DFT results

We ran DFT-r2SCAN on RuFeCrGe in F-43m, cubic and found that its G-modulus is 126 GPa, its Young's modulus is 315 GPa, its lateral contraction ratio ν is 0.25, its crystal density is 9.38 g/cm³, its bulk modulus (K) is 210 GPa and its A_U is 0.18. We ran DFT-r2SCAN on Y4ScMg3 in P4/mmm and found that its G-modulus is 23.8 GPa, its Young's modulus is 60.3 GPa, its lateral contraction ratio ν is 0.27, its crystal density is 3.49 g/cm³, its bulk modulus (K) is 42.6 GPa and its A_U is 3.1. We ran DFT-r2SCAN on MnPd5Bi in P4/mmm and found that its G-modulus is 46.6 GPa, its Young's modulus is 125 GPa, its lateral contraction ratio ν is 0.35, its crystal density is 10.9 g/cm³, its bulk modulus (K) is 135 GPa and its A_U is 0.86. When Al2Cu2PtPdZr2 in P-4m2, tetragonal is calculated with DFT-r2SCAN, the G-modulus is 32.7 GPa, the Young's modulus is 91.8 GPa, the lateral contraction ratio ν is 0.40, the crystal density is 8.70 g/cm³, the bulk modulus (K) is 159 GPa and the A_U is 0.62.